Calculated properties

According to PBEsol+SOC, LaMnGa (space group P4/nmm) (remark: not the ground state) has a calculated energy gap of 0.00 eV.

According to SCAN+rVV10, tetragonal LiAg4F5 (space group No. 87) has a calculated energy gap of 0.49 eV.

At the WC level, tetragonal HfO2 (space group No. 137) (pressurized to 2.5 GPa) shows a calculated energy gap of 4.63 eV. Measurements on HfO2 (amorphous) at ambient pressure find a band gap of 5.7 eV (electron energy loss spectroscopy).

According to rVV10, monoclinic Sb2STe2 (space group No. 12) has a calculated energy gap of 0.00 eV.

According to HSE06, orthorhombic Ga5Al3Sb8 (space group No. 38) has a calculated energy gap of 1.21 eV.

According to r2SCAN+SOC, monoclinic Y2Cu3In (space group No. 8) has a calculated energy gap of 0.00 eV.

At the HSE06 level, LaPdMgGa2 (space group F222) shows a calculated energy gap of 0.00 eV.

At the r2SCAN level, tetragonal La5Te (space group No. 123) shows a calculated energy gap of 0.00 eV.

At the OFR2 level, BaLaCu2Ge2 (space group P-3m1) shows a calculated energy gap of 0.00 eV.

At the HSE06 level, monoclinic SrZn2InSi (space group No. 5) shows a calculated energy gap of 0.00 eV.

At the PBEsol level, triclinic CdAlGaSe3Te (space group No. 1) (-1.5% isotropic strain within the (100) plane) shows a calculated energy gap of 1.58 eV.

According to r2SCAN, L10 MnAl (-1.6% isotropic strain within the (110) plane) has a calculated energy gap of 0.00 eV.

At the HSE06 level, Ca3Cd2Cu2As4 (space group P-3m1) (-2.25% biaxial strain in the (11-20) plane) shows a calculated energy gap of 0.75 eV.

At the HSE06 level, tetragonal BaSrTa2O6 (space group No. 123) (under +3.6% shear between [001] and [110]) shows a calculated energy gap of 0.00 eV.

At the HSE06 level, CuCrSe2 (space group R3m) (at 10 GPa) (remark: doubtful) shows a calculated energy gap of 0.59 eV.

At the rVV10+SOC level, Sn3S5Se (space group P3m1) shows a calculated energy gap of 0.00 eV.

According to HSEsol, tetragonal SrLa2ZnO5 (space group No. 140) has a calculated energy gap of 4.72 eV.

According to HSE06, rhombohedral CdSiF6 (space group No. 148) has a calculated energy gap of 7.48 eV.

According to DD-RSH-CAM, trigonal LaPbSbO6 (space group No. 149) ((11-20) in-plane biaxial strain of +2%, no out-of-plane cell relaxation) has a calculated energy gap of 4.75 eV.

According to HISS, rhombohedral LaIrH6 (space group No. 166) (+1.2% isotropic strain within the (11-20) plane) has a calculated energy gap of 3.97 eV.

According to HISS, MnTe2 (space group P-3m1) has a calculated energy gap of 0.00 eV.

At the r2SCAN level, tetragonal CaSc2Cu3 (space group No. 123) shows a calculated energy gap of 0.00 eV.

At the ωB97X level, rhombohedral LiAlSn2O6 (space group No. 146) shows a calculated energy gap of 9.27 eV.

According to HSE06, rhombohedral Sr2SeTe (space group No. 160) has a calculated energy gap of 2.60 eV.